Crystal & Case & Functional & Ru-C distance in the transition state (breaking bond) [Å] & Magnitude of the transition state's imaginary frequency (rigid slab) [cm-1] & Net Bader charge on the adsorbate in the transition state [e] & Zero-point correction to the forward barrier [eV] \\
\hline
reaction Ru(C2H5)Cp(CO)2* → Ru(C2H5)Cp(CO)* + CO* on Ru(10-15) precovered with 8.9 NH per nm² & 1.69 nm² surface supercell & rev-vdW-DF2 & 2.78 & 118 & -0.99 & -0.05 \\